Simulation summary

| crystal | symmetry | case | theory | result |
|---|---|---|---|---|
| orthorhombic Al2GaSc3N6 | Amm2, no. 38 | - | DFT (r2SCAN) | longest Sc–neighbour distance in the first coordination sphere 2.217 Å |
| Sc7InN8 | P2/m | at 12 GPa | DFT-PBE | longest Sc–neighbour distance in the first coordination sphere 2.244 Å; relative volume change -5.361 % |
| monoclinic AlSc5N6 | C2/m, no. 12 | +2.25% uniaxial strain along [100] | DFT (r2SCAN) | longest Sc–neighbour distance in the first coordination sphere 2.296 Å; average Poisson strain -0.386 % |
| monoclinic Sc2Cu2S3Se | C2, no. 5 | at 1 GPa | DFT-PBEsol | longest Sc–neighbour distance in the first coordination sphere 2.554 Å; relative volume change -1.357 % |
| monoclinic AlScY2N4 | P2/m, no. 10 | at 2 GPa | DFT (r2SCAN) | longest Sc–neighbour distance in the first coordination sphere 2.277 Å; relative volume change -1.035 % |
| monoclinic Sc2YLaO6 | Cm, no. 8 | +1% biaxial strain in the (001) plane | DFT (LDA) | longest Sc–neighbour distance in the first coordination sphere 2.239 Å; strain component in the direction normal to (001) -1.231 % |
| monoclinic Al2GaScN4 | Pm, no. 6 | -0.8% biaxial strain in the (001) plane | DFT-PBE | longest Sc–neighbour distance in the first coordination sphere 2.141 Å; strain component in the direction normal to (001) 0.640 % |
| thortveitite-type Sc2Si2O7 | - | +1% biaxial strain in the (001) plane | DFT-PBE | longest Sc–neighbour distance in the first coordination sphere 2.228 Å; strain component in the direction normal to (001) -0.989 % |
| monoclinic VScAs2Br2 | Pm, no. 6 | +0.5% uniaxial strain along [010] | PBE+D3(BJ) | longest Sc–neighbour distance in the first coordination sphere 2.702 Å |